r2SCAN gives an O atom (of a hydroxyl; neighbours Zn at 1.95 Å (which has 4 O), Zn at 2.17 Å (4 O), In at 2.27 Å (6 O); H at 0.972 Å; 0.97 Å from the defect) at interstitial H (charge -1; as a hydroxyl; nearest metals Zn at 2.3 Å, In at 2.4 Å, Zn at 2.4 Å, Zn at 2.5 Å and Zn at 2.8 Å) in non-crystalline InGaZnO4 (remark: such values missed their lab check; a learned potential made the glass; it may ionize in a larger cell; metals trap two of the electrons, and in HSE06 such forms are almost never as stable as charge +1; includes a lasting rearrangement of the glass) a ¹⁷O quadrupolar coupling constant C_Q of -5.32 MHz and an asymmetry ηQ of the quadrupole coupling tensor of 0.36.